{"formula": "tetragonal MoSrBa2O6", "sg": "I4/m, No. 87", "case": "conduction-band electrons", "xc": "r2SCAN with spin–orbit coupling", "maximum S²σ/τ at 300 K for abs(S) ≥ 100 μV/K [×10¹⁰ W/(m K² s)]": 11}
{"formula": "rhombohedral VFeF6", "sg": "R-3, No. 148", "xc": "r2SCAN+U", "Fe-projected ⟨ωph⟩ [cm⁻¹]": 272, "V-projected ⟨ωph⟩ [cm⁻¹]": 324, "F-projected ⟨ωph⟩ [cm⁻¹]": 297}